First-principles data

| compound | system | method | remark | energy relative to AbA BaB stacking [meV per unit cell] | interlayer spacing between the facing atomic planes [Å] |
|---|---|---|---|---|---|
| bilayer of H-MoSeTe (Se-Mo-Te from the bottom) midway between AbA BaB and AbA CbC stacking | stacking notation starts at the bottom, capitals mark anions | rev-vdW-DF2 | not checked against measurements; sensitive to the choice of valence shells | 31.70 | 3.437 |
| bilayer of H-MoSTe (Te-Mo-S from the bottom) on H-MoSTe (S-Mo-Te from the bottom) midway between AbA BaB and AbA CbC stacking | stacking notation starts at the bottom, capitals mark anions | rev-vdW-DF2 | not checked against measurements; sensitive to the choice of valence shells | 41.12 | 3.741 |